Computed values

compound  space group  system  method  density of states within about 0.4 eV of the Fermi level [states/eV per atom]
Ag2MgTeSe4  Imma, no. 74  In on the Mg site, 1/4 substitution  r²SCAN+SOC  0.175